Calculated properties

revPBE predicts that CsCl-type TaW has an electronic DOS in a window of about ±0.2 eV centered on the Fermi energy of 0.731 states/eV per atom and an average band velocity magnitude at E_F of 6.760 10⁵ m/s.

LAK gives Hg₂AsCl in P3m1 an electronic DOS in a window of about ±0.2 eV centered on the Fermi energy of 0.157 states/eV per atom.